Computed values

Cl6 Ge1 K1 Y1 in P-31c
functional: r2SCAN+rVV10
electron effective mass mn* (density of states): 12 m_0
electron effective density of states (Nc) at 300 K: 9.9e+20 cm⁻³
energy separation between the two lowest conduction bands: 0.00 eV
mh: 18 m_0
valence-band density-of-states effective mass: 21 m_0
effective DOS Nv (T = 300 K): 2.4e+21 cm⁻³

As1 Ba1 Nb1 O6 in P21/c
functional: DFT-r2SCAN
electron effective mass mn* (density of states): 8.6 m_0
electron effective density of states (Nc) at 300 K: 6.3e+20 cm⁻³
energy separation between the two lowest conduction bands: 0.00 eV
mh: 3.0 m_0
valence-band density-of-states effective mass: 7.8 m_0
effective DOS Nv (T = 300 K): 5.5e+20 cm⁻³

BaCaNiF6 in P-31c
functional: r2SCAN+U
electron effective mass mn* (density of states): 21 m_0
electron effective density of states (Nc) at 300 K: 2.3e+21 cm⁻³
splitting between the lowest CB and the next like-spin CB: 0.00 eV
energy distance to the bottom of the conduction band of opposite spin: 0.35 eV
valence-band density-of-states effective mass: 37 m_0
effective DOS Nv (T = 300 K): 5.6e+21 cm⁻³

Fe1 S2 in C2/m
functional: DFT-r2SCAN
electron effective mass mn* (density of states): 1.6 m_0
electron effective density of states (Nc) at 300 K: 4.9e+19 cm⁻³
energy separation between the two lowest conduction bands: 0.48 eV
mh: 1.3 m_0
valence-band density-of-states effective mass: 1.6 m_0
effective DOS Nv (T = 300 K): 5.1e+19 cm⁻³

Ba1 Cl8 Ga2 Hg1 in R-3
functional: r2SCAN+rVV10
electron effective mass mn* (density of states): 1.0 m_0
electron effective density of states (Nc) at 300 K: 2.5e+19 cm⁻³
energy separation between the two lowest conduction bands: 0.37 eV
mh: 9.3 m_0
valence-band density-of-states effective mass: 15 m_0
effective DOS Nv (T = 300 K): 1.5e+21 cm⁻³

Cu2 Mn3 O24 P6 Sn1 in P1
functional: r2SCAN+U
electron effective mass mn* (density of states): 4.3 m_0
electron effective density of states (Nc) at 300 K: 2.3e+20 cm⁻³
splitting between the lowest CB and the next like-spin CB: 0.16 eV
energy distance to the bottom of the conduction band of opposite spin: 0.22 eV
mh: 3.4 m_0
valence-band density-of-states effective mass: 2.3 m_0

Bi2 Cl9 Na3 in P321
functional: r2SCAN+rVV10
electron effective mass mn* (density of states): 6.1 m_0
electron effective density of states (Nc) at 300 K: 3.8e+20 cm⁻³
energy separation between the two lowest conduction bands: 0.00 eV
mh: 1.3 m_0
valence-band density-of-states effective mass: 1.4 m_0
effective DOS Nv (T = 300 K): 4e+19 cm⁻³

K1 O4 Pu1 Sr1 in Cm
functional: DFT-r2SCAN
electron effective mass mn* (density of states): 18 m_0
electron effective density of states (Nc) at 300 K: 1.9e+21 cm⁻³
splitting between the lowest CB and the next like-spin CB: 0.19 eV
energy distance to the bottom of the conduction band of opposite spin: 0.03 eV
mh: 5.0 m_0
valence-band density-of-states effective mass: 4.6 m_0

Cd1 Mo1 O6 Ra2 in Fm-3m
functional: DFT-r2SCAN
electron effective mass mn* (density of states): 3.8 m_0
electron effective density of states (Nc) at 300 K: 1.9e+20 cm⁻³
energy separation between the two lowest conduction bands: 0.49 eV
mh: 0.96 m_0
valence-band density-of-states effective mass: 8.6 m_0
effective DOS Nv (T = 300 K): 6.3e+20 cm⁻³

C12H8CuIN2 in P-1
functional: r2SCAN+rVV10
electron effective mass mn* (density of states): 4.6 m_0
electron effective density of states (Nc) at 300 K: 2.5e+20 cm⁻³
energy separation between the two lowest conduction bands: 0.11 eV
valence-band density-of-states effective mass: 18 m_0
effective DOS Nv (T = 300 K): 1.9e+21 cm⁻³
energy offset between the first and second valence bands: 0.11 eV

Po1 Rb4 Se1 in P4/mmm
functional: r2SCAN+rVV10
electron effective mass mn* (density of states): 0.30 m_0
electron effective density of states (Nc) at 300 K: 4.1e+18 cm⁻³
energy separation between the two lowest conduction bands: 1.03 eV
mh: 6.0 m_0
valence-band density-of-states effective mass: 15 m_0
effective DOS Nv (T = 300 K): 1.4e+21 cm⁻³

C10H11NO4 in P-1
functional: r2SCAN+rVV10
electron effective mass mn* (density of states): 15 m_0
electron effective density of states (Nc) at 300 K: 1.4e+21 cm⁻³
energy separation between the two lowest conduction bands: 0.00 eV
mh: 24 m_0
valence-band density-of-states effective mass: 17 m_0
effective DOS Nv (T = 300 K): 1.7e+21 cm⁻³

NaGdRe4O16·4H2O in P-4n2
functional: DFT-r2SCAN
electron effective mass mn* (density of states): 16 m_0
electron effective density of states (Nc) at 300 K: 1.6e+21 cm⁻³
splitting between the lowest CB and the next like-spin CB: 0.00 eV
energy distance to the bottom of the conduction band of opposite spin: 0.01 eV
mh: 22 m_0
valence-band density-of-states effective mass: 14 m_0

Ba1 Ca1 Ge1 O4 in P21/m
functional: DFT-r2SCAN
electron effective mass mn* (density of states): 0.47 m_0
electron effective density of states (Nc) at 300 K: 8.2e+18 cm⁻³
energy separation between the two lowest conduction bands: 1.40 eV
mh: 3.0 m_0
valence-band density-of-states effective mass: 7.0 m_0
effective DOS Nv (T = 300 K): 4.6e+20 cm⁻³

Cs2 Nb1 Ni1 S4 in Fddd
functional: r2SCAN+rVV10
electron effective mass mn* (density of states): 13 m_0
electron effective density of states (Nc) at 300 K: 1.2e+21 cm⁻³
splitting between the lowest CB and the next like-spin CB: 0.00 eV
mh: 23 m_0
valence-band density-of-states effective mass: 11 m_0
effective DOS Nv (T = 300 K): 9.7e+20 cm⁻³

Br6 In1 Tl2 Tm1 in R3
functional: r2SCAN+rVV10
electron effective mass mn* (density of states): 4.1 m_0
electron effective density of states (Nc) at 300 K: 2.1e+20 cm⁻³
energy separation between the two lowest conduction bands: 0.61 eV
mh: 1.6 m_0
valence-band density-of-states effective mass: 2.3 m_0
effective DOS Nv (T = 300 K): 8.5e+19 cm⁻³